HSE run on FeMn2Si in F-43m, #216 (remark: not the ground state; doubtful; without LO-TO splitting) finished: highest optical phonon frequency at Γ = 268 1/cm